Simulation summary

* Cs2SnCl4Br2 (space group I4/mmm), (100)-oriented surface, d_slab = 3.8 Å: N12 electron affinity 3.8 eV
* mercury tin sulfide HgSnS (space group P3m1), (11-20)-oriented surface, d_slab = 7.9 Å: DFT (LDA) electron affinity 4.0 eV